Calculated properties

Nb_W in free-standing monolayer 2H-WS2 under 2% biaxial tensile strain was studied in r2SCAN+rVV10, where its most stable charge with Fermi level in mid gap equals -1 e.